DFT results

- adsorbate-free Si(100) with buckled Si-Si dimers in a p(2×2) arrangement, surface Si atom (bonded to 3 Si, and to O of the adsorbate; 0.3 Å below the adsorbate-free surface's top heavy atom) beside reacted SiMe3(OH) (split into C3H9Si (on Si) and OH (on Si)), θ = 0.85 nm⁻²: PBEsol ΔSCF on r2SCAN+rVV10 geometries (remark: its lab check passed, but had no case like this; other products may be lower) core-level Si 2p3/2 binding energy (from the vacuum level of the adsorbate-free surface, calibrated to one measured line) 105.02 eV, core-level Si 2p3/2 binding-energy shift (relative to the substrate's own line) 0.68 eV
- amorphous SiO2 with 2.1 OSiMe3 and 2.1 OH per nm², surface Si atom (bonded to O and 2 C, and to O of the adsorbate; 1.6 Å below the adsorbate-free surface's top heavy atom) beside reacted RuO4 (turned into CH3O4Ru (with CH3 from the slab, on Si)), θ = 0.69 nm⁻²: r2SCAN ΔSCF on r2SCAN+rVV10 geometries (remark: its lab check passed, but had no case like this; one small patch, and a learned potential made the glass; the surface is metastable, as it has a lower form; other products may be lower) core-level Si 2p3/2 binding energy (from the vacuum level of the adsorbate-free surface, calibrated to one measured line) 106.35 eV, core-level Si 2p3/2 binding-energy shift (relative to the substrate's own line) -2.03 eV, initial-state part of the Si 2p3/2 shift (relative to the substrate's own line) -1.68 eV, final-state (screening) part of the Si 2p3/2 shift (relative to the substrate's own line) -0.35 eV